Computed values

Crystal & Symmetry & System & Functional & Result \\
\hline
Cs2KRhF6 & Fm-3m & - & PET-MAD-S 1.6 (machine-learned potential) & average volume per atom 18.6 Å3/atom \\
TaPd & R$\bar{3}$m & - & HISS & average volume per atom 16.3 Å3/atom \\
TiCo & Pm-3m & - & PBEsol & DOS near E$_{F}$ (about ±0.2 eV) 1.146 states/eV per atom; average band velocity magnitude at E$_{F}$ 3.220 10⁵ m/s; electron spin polarization in an energy window around E$_{F}$ 10.30 %; maximum site-projected spin moment 0.748 Bohr magnetons \\
InPbSb & P6$_{3}$mc & biaxially strained by -3% in the (0001) plane & r2SCAN & lattice parameter a 4.269 angstrom; c lattice constant 11.67 angstrom; mass density 8.001 g/cm³; mean NN distance 3.031 angstrom; smallest first-neighbour distance of antimony 2.992 angstrom; longest Sb–X distance (X = first-shell neighbor) 3.109 angstrom \\